crystal	case	theory	remark	result
Si$_{0.5}$Ge$_{0.5}$(100)-(2×1) slab whose dimer atoms each carry one H	Si atom (in SiH3; bonded to 3 H, and to Si of the surface) of the adsorbed product of the step Si-H* + SiH3(NiPr2) → Si-SiH3* + HNiPr2, surface coverage 0.82 nm⁻²	PBEsol ΔSCF on r2SCAN+rVV10 geometries	its lab check passed, but had no case like this; one random arrangement of the alloy; the product may have lower forms	Si 2p3/2 core ionization energy (relative to the vacuum level of the surface with no adsorbate, calibrated using one experimental peak) 104.74 eV; ΔBE(Si 2p3/2) vs. the substrate peak 0.66 eV
bare Si(111), with adatoms and rest atoms (2×2)	Si atom (in ClH2Si; bonded to 2 H and Cl, and to Si of the surface) of reacted SiH2Cl2 (split into ClH2Si (on Si) and Cl (on Si)), coverage 0.65 per nm²	PBEsol ΔSCF on r2SCAN+rVV10 geometries	its lab check passed, but had no case like this; the real surface's full reconstruction is left out; other products may be lower	Si 2p3/2 core ionization energy (relative to the vacuum level of the surface with no adsorbate, calibrated using one experimental peak) 105.71 eV; ΔBE(Si 2p3/2) vs. the substrate peak 1.49 eV
bare β-Si3N4(0001)	surface Si atom (bonded to 3 N, and to C of the adsorbate; 0.2 Å below the adsorbate-free surface's top heavy atom; one of 2 alike) beside reacted AlMe2(OiPr) (split into Al (on N), 2 × CH3 (on Si) and C3H7O (on Si)), coverage 0.67 per nm²	r2SCAN ΔSCF on r2SCAN+rVV10 geometries	its lab check passed, but had no case like this; the surface is metastable, as it has a lower form; other products may be lower	Si 2p3/2 core ionization energy (relative to the vacuum level of the surface with no adsorbate, calibrated using one experimental peak) 106.93 eV; ΔBE(Si 2p3/2) vs. the substrate peak 0.12 eV; initial-state Si 2p3/2 chemical shift referenced to the substrate signal 0.07 eV; final-state contribution to the Si 2p3/2 core-level shift relative to the substrate peak 0.05 eV
hydroxyl-terminated α-Al$_2$O$_3$(0001) at a bridging OH coverage of 15.3 nm⁻²	Si atom (in a molecule with no bond to the surface; bonded to H and 3 N) of intact adsorbed SiH(NMe2)3, surface coverage 0.73 nm⁻²	PBEsol ΔSCF on r2SCAN+rVV10 geometries	its lab check passed, but had no case like this	Si 2p3/2 core ionization energy (relative to the vacuum level of the surface with no adsorbate, calibrated using one experimental peak) 105.28 eV
bare (111)-oriented aluminum surface	Si atom (in SiH2; bonded to 2 H, and to 3 Al of the surface) of the adsorbed product of the step SiH2Cl* → SiH2* + Cl* (earlier: SiH2Cl2 dissociates at its bond to Cl), surface coverage 0.91 nm⁻²	RPBE ΔSCF on r2SCAN+rVV10 geometries	its lab check passed, but had no case like this; the product may have lower forms	Si 2p3/2 core-level binding energy (CLBE, Fermi-level reference, aligned to one measured peak) 99.32 eV